Simulation summary

We ran DFT-LDA on trigonal TiSSe [P3m1] and found that its density of states within about 0.2 eV of the Fermi energy is 0.270 states/eV per atom and its mean Fermi speed is 3.708 10⁵ m/s.
We ran optB88-vdW on hexagonal MoTaSe4 [P-6m2] (+1.2% uniaxial deformation along [1-100]) and found that its density of states within about 0.2 eV of the Fermi energy is 0.439 states/eV per atom.
We ran r2SCAN meta-GGA on orthorhombic RhIr [Pmmm] (-1.5% uniaxial deformation along [001]) and found that its density of states within about 0.2 eV of the Fermi energy is 1.070 states/eV per atom, its strain energy per atom is 5.465 meV atom⁻¹ and its uniaxial tensile stress (negative in compression) is -8.403 GPa.
When WC-type TaAs is calculated with DFT (PBE), the density of states within about 0.2 eV of the Fermi energy is 0.150 states/eV per atom and the mean Fermi speed is 3.834 10⁵ m/s.
When FeP (Pnma) is measured, the ordered moment is 0.46 μB (for Fe, 4.2 K, Fe I site). When MnP-type FeP is calculated with r2SCAN meta-GGA, the density of states within about 0.2 eV of the Fermi energy is 0.138 states/eV per atom and the maximum site-projected spin moment is 1.077 μB.
We ran DFT (PBEsol) on trigonal Sn2NiPt [P-3m1] and found that its density of states within about 0.2 eV of the Fermi energy is 0.458 states/eV per atom and its mean Fermi speed is 7.933 10⁵ m/s.
We ran r2SCAN meta-GGA on Heusler Ni2MnSi and found that its density of states within about 0.2 eV of the Fermi energy is 0.520 states/eV per atom, its mean Fermi speed is 5.140 10⁵ m/s, its spin polarisation in the vicinity of the Fermi level is -25.39 %, its GH is 46.46 GPa, its VRH-averaged elastic modulus E is 129.1 GPa and its C11 is 215.6 GPa.
When TaNbP2 [Pmm2] (+0.5% uniaxial strain along [100]) is calculated with DFT (PBEsol), the density of states within about 0.2 eV of the Fermi energy is 0.182 states/eV per atom, the strain energy per atom is 0.217 meV atom⁻¹ and the uniaxial tensile stress (negative in compression) is 1.098 GPa.
We ran r2SCAN meta-GGA on SrCu2Ga [R-3m] and found that its density of states within about 0.2 eV of the Fermi energy is 0.438 states/eV per atom and its mean Fermi speed is 6.686 10⁵ m/s.
We ran PW91 on tetragonal MoAs [I41md] and found that its density of states within about 0.2 eV of the Fermi energy is 0.711 states/eV per atom and its mean Fermi speed is 3.415 10⁵ m/s.
When CaC2-type LuC2 [I4/mmm] is calculated with AM05+SOC, the density of states within about 0.2 eV of the Fermi energy is 0.227 states/eV per atom and the mean Fermi speed is 10.26 10⁵ m/s.
When trigonal WVCO [P3m1] is calculated with r2SCAN meta-GGA, the density of states within about 0.2 eV of the Fermi energy is 0.803 states/eV per atom and the mean Fermi speed is 2.067 10⁵ m/s.
We ran DFT (PBEsol) on a 2D slab of SnTaTe4 (remark: doubtful) and found that its density of states within about 0.2 eV of the Fermi energy is 0.395 states/eV per atom.
We ran DFT (PBE) on tetragonal ZrRuSr2O6 [P4/mmm] (remark: doubtful) and found that its density of states within about 0.2 eV of the Fermi energy is 0.269 states/eV per atom, its spin polarisation in the vicinity of the Fermi level is -59.11 % and its maximum site-projected spin moment is 1.437 μB.
We ran revPBE on cubic CuZr3 [Pm-3m] (-0.5% uniaxial deformation along [111]) and found that its density of states within about 0.2 eV of the Fermi energy is 1.296 states/eV per atom, its mean Fermi speed is 2.737 10⁵ m/s, its strain energy per atom is 0.138 meV atom⁻¹ and its uniaxial tensile stress (negative in compression) is -0.423 GPa.
We ran DFT (PBEsol) on hexagonal CaNa4CS [P-6m2] (+3% shear deformation between [11-20] and [0001]) (remark: doubtful) and found that its density of states within about 0.2 eV of the Fermi energy is 0.126 states/eV per atom.